tetragonal Mg$_{2}$TiZrO$_{6}$ (space group P4/mcc, tetragonal) was studied in PBEsol, where its density equals 4.154 g/cm³, its mean distance to the nearest neighbour equals 2.024 Å, its lattice constant a equals 5.395 Å, its lattice constant c equals 7.793 Å and its mean distance from the Mg site to its 12 nearest neighbours equals 2.745 Å.
Within PBEsol, InGaAl2S6 (space group R3) is found to have a density of 3.891 g/cm³, a mean distance to the nearest neighbour of 2.400 Å, a lattice constant a of 6.184 Å, a lattice constant c of 16.66 Å and a mean distance from the S site to its first shell of neighbours of 2.446 Å.
ZrGeO4 (space group P-4m2) was studied in LDA, where its density equals 6.152 g/cm³, its mean distance to the nearest neighbour equals 1.938 Å, its lattice constant a equals 3.407 Å, its lattice constant c equals 5.298 Å and its mean distance from the Ge site to its 8 nearest neighbours equals 2.141 Å.
Ga2PAs (space group P3m1) was studied in PBE, where its density equals 4.580 g/cm³, its mean distance to the nearest neighbour equals 2.414 Å, its lattice constant a equals 3.965 Å, its lattice constant c equals 6.534 Å and its mean distance from the Ga site to its 4 nearest neighbours equals 2.436 Å.